DFT results

Compound & System & Method & Remark & Energy of the transition state less that on the clean surface, both relative to the gas [eV] \\
\hline
reaction chd* → cyclo[CH2CHCHCHCHCH]* + H* on Mo(110) precovered with 10.7 O per nm² & 1.12 nm² cell, chd: 1,3-cyclohexadiene & r2SCAN+rVV10//rev-vdW-DF2 & the same calculation in rev-vdW-DF2 missed its lab check on clean surfaces' barriers; the layer has a lower arrangement that the search missed; the layer rearranges into a higher form than its reference, and a lower one may exist & 0.69 \\
CH3CH2OH* → CH3CH2O* + H* step on an Ru(0001) slab with 3.1 Me-amd per nm² already adsorbed & 1.59 nm² cell, Me-amd: N,N'-dimethylacetamidinate & rev-vdW-DF2 & this method missed its lab check on clean surfaces' barriers; it binds differently on the clean surface; the clean surface's cell may differ in width & 0.39 \\